Calculated properties

Crystal  System  Method  Remark  Result
monolayer PtS2 on a polar monolayer of α-In2Se3-type Ga2S3  1×1 on 1×1 cells, the polar layer strained to fit, as the polar layer's dipole switches from away from PtS2 to toward it  rev-vdW-DF2  not checked against measurements  total-energy change per area, ΔE_tot/A 1.06 meV/Å²; electrostatic potential step change, top minus bottom vacuum 2.810 V; ΔVBO (PtS2 VBM − polar-layer VBM) -1.359 eV; change in the site-averaged electrostatic potential difference (PtS2 minus polar layer) 1.358 V
Bi2Se3 monolayer on a polar α-In2Se3 monolayer  (1×1)/(1×1) heterostructure, polar layer lattice-matched by strain, upon switching its polarization from away from to toward Bi2Se3  r2SCAN+rVV10  not checked against measurements  total-energy change per area, ΔE_tot/A 1.01 meV/Å²; ΔCBO (Bi2Se3 CBM − polar-layer CBM) -1.323 eV; change in the site-averaged electrostatic potential difference (Bi2Se3 minus polar layer) 1.208 V
monolayer WS2 on a polar monolayer of α-In2Se3-type Al2Se3  2×2 on √3×√3 cells, rotated by 30°, the polar layer strained to fit, as the polar layer's dipole switches from away from WS2 to toward it  rev-vdW-DF2  not checked against measurements  total-energy change per area, ΔE_tot/A 0.35 meV/Å²; electrostatic potential step change, top minus bottom vacuum 3.553 V; change in the site-averaged electrostatic potential difference (WS2 minus polar layer) 1.755 V
vertical heterostructure of one MoS2 monolayer on one polar α-In2Se3-type Al2Se3 monolayer  2×2 on √3×√3 cells, rotated by 30°, the polar layer strained to fit, as the polar layer's dipole switches from away from MoS2 to toward it  rev-vdW-DF2  not checked against measurements  total-energy change per area, ΔE_tot/A 0.33 meV/Å²; electrostatic potential step change, top minus bottom vacuum 3.554 V; ΔCBO (MoS2 CBM − polar-layer CBM) -2.010 eV; change in the site-averaged electrostatic potential difference (MoS2 minus polar layer) 1.752 V
monolayer MoS2 supported by a polar CuInP2S6 monolayer  (2×2)/(1×1) heterostructure, polar layer lattice-matched by strain, upon switching its polarization from away from to toward MoS2  rev-vdW-DF2  not checked against measurements  total-energy change per area, ΔE_tot/A -1.53 meV/Å²; electrostatic potential step change, top minus bottom vacuum 0.821 V; ΔVBO (MoS2 VBM − polar-layer VBM) -0.369 eV; ΔCBO (MoS2 CBM − polar-layer CBM) -0.450 eV; change in the site-averaged electrostatic potential difference (MoS2 minus polar layer) 0.395 V
monolayer H-MoTe2 on a polar monolayer of α-In2Se3-type Ga2S3  1×1 on 1×1 cells, the polar layer strained to fit, as the polar layer's dipole switches from away from H-MoTe2 to toward it  r2SCAN+rVV10  not checked against measurements  total-energy change per area, ΔE_tot/A 1.31 meV/Å²; electrostatic potential step change, top minus bottom vacuum 3.095 V; change in the valence band offset (H-MoTe2's edge minus the polar layer's) -1.477 eV; change in the mean electrostatic potential at H-MoTe2's atoms relative to the polar layer's 1.462 V
monolayer PtS2 supported by a polar CuInP2S6 monolayer  √3×√3 on 1×1 cells, rotated by 30°, the polar layer strained to fit, as the polar layer's dipole switches from away from PtS2 to toward it  HSE06-D3(BJ) on r2SCAN+rVV10 geometries  not checked against measurements; probably too large, from the D3 term  total-energy change per area, ΔE_tot/A -4.95 meV/Å²
vertical heterostructure of one SnSe2 monolayer on one polar α-In2Se3-type In2S3 monolayer  (1×1)/(1×1) heterostructure, polar layer lattice-matched by strain, upon switching its polarization from away from to toward SnSe2  rev-vdW-DF2  not checked against measurements  total-energy change per area, ΔE_tot/A 1.02 meV/Å²; electrostatic potential step change, top minus bottom vacuum 2.759 V; change in the site-averaged electrostatic potential difference (SnSe2 minus polar layer) 1.322 V
vertical heterostructure of one ZrSe2 monolayer on one polar α-In2Se3-type Ga2Se3 monolayer  (1×1)/(1×1) heterostructure, polar layer lattice-matched by strain, upon switching its polarization from away from to toward ZrSe2  rev-vdW-DF2  not checked against measurements; rough, as the gap is nearly or fully closed  total-energy change per area, ΔE_tot/A 0.66 meV/Å²; ΔVBO (ZrSe2 VBM − polar-layer VBM) -0.731 eV; change in the site-averaged electrostatic potential difference (ZrSe2 minus polar layer) 0.737 V
monolayer GaS on a polar monolayer of α-In2Se3  2×2 on √3×√3 cells, rotated by 30°, the polar layer strained to fit, as the polar layer's dipole switches from away from GaS to toward it  optB86b-vdW  not checked against measurements  total-energy change per area, ΔE_tot/A 0.57 meV/Å²; electrostatic potential step change, top minus bottom vacuum 2.158 V; change in the site-averaged electrostatic potential difference (GaS minus polar layer) 1.041 V